Q: What does GGA-PBEsol give for monoclinic CsHTe (space group P21/m)?
A: The lowest zone-center optical phonon frequency (negative if imaginary) is 14.37 1/cm, the average high-frequency dielectric constant is 3.550 and the polarization-averaged long-wavelength refractive index is 1.884.

Task: estimate the MACE-MPA-0 (machine-learned potential) result for FeNi3S4 (space group P-43m).
Answer: lowest zone-center optical phonon frequency (negative if imaginary) 79.64 1/cm

Task: estimate the SevenNet-0 (machine-learned potential) result for rhombohedral NaLi5Se6 (space group R32).
Answer: lowest zone-center optical phonon frequency (negative if imaginary) 50.39 1/cm

Task: estimate the LDA result for trigonal Mg2TaSe3 (space group P-3m1).
Answer: lowest zone-center optical phonon frequency (negative if imaginary) 81.41 1/cm

Q: What does GGA-PBEsol give for cubic SrSi2 (space group P4332)?
A: The lowest zone-center optical phonon frequency (negative if imaginary) is 62.00 1/cm.

Q: What does r²SCAN give for MgLi2PbS4 (space group I-42m)?
A: The lowest zone-center optical phonon frequency (negative if imaginary) is 95.91 1/cm.

Q: What does MACE-MPA-0 (machine-learned potential) give for Ru3Ni5 (space group Cmmm)?
A: The lowest zone-center optical phonon frequency (negative if imaginary) is 112.3 1/cm.

Task: estimate the HSE result for LiTiIrSn (space group F-43m).
Answer: lowest zone-center optical phonon frequency (negative if imaginary) 175.6 1/cm

Q: What does HSE06+D3(BJ) give for triclinic C8H6O4 (space group P-1)?
A: The lowest zone-center optical phonon frequency (negative if imaginary) is 60.77 1/cm.

Task: estimate the LDA result for rhombohedral KInCl3 (space group R-3).
Answer: lowest zone-center optical phonon frequency (negative if imaginary) 54.51 1/cm

Q: What does MACE-MPA-0 (machine-learned potential) give for tetragonal Y2SiWO8 (space group I-4)?
A: The lowest zone-center optical phonon frequency (negative if imaginary) is -31.92 1/cm.

Task: estimate the MACE-MPA-0 (machine-learned potential) result for tetragonal Au4NiCd (space group P4/mmm).
Answer: lowest zone-center optical phonon frequency (negative if imaginary) 45.07 1/cm

Task: estimate the PET-OMat-S (machine-learned potential) result for orthorhombic V2Mn3Al (space group Cmmm).
Answer: lowest zone-center optical phonon frequency (negative if imaginary) 169.3 1/cm

Task: estimate the r²SCAN+D3(BJ) result for monoclinic C16H6N4O4 (space group P21) (at 3 GPa).
Answer: lowest zone-center optical phonon frequency (negative if imaginary) 39.62 1/cm

Q: What does MACE-MPA-0 (machine-learned potential) give for In6AlGaAs8 (space group Amm2)?
A: The lowest zone-center optical phonon frequency (negative if imaginary) is 43.38 1/cm.

Task: estimate the PET-MAD-S 1.6 (machine-learned potential) result for BaNbF6 (space group Fm-3m).
Answer: lowest zone-center optical phonon frequency (negative if imaginary) -44.30 1/cm